DFT results

Formula & Space group & Case & Method & Result \\
\hline
Ca3Ga3Ge3O14 & P321 & (10-10) surface, ending in O over Ca & r²SCAN & Δz of surface O (positive away from the slab center) -0.12 Å \\
BaMg4Zn(100) surface & Pmma, #51 & half a layer of Mg termination above Mg and BaMgZn & r²SCAN & Δz of surface Mg (positive away from the slab center) -0.25 Å \\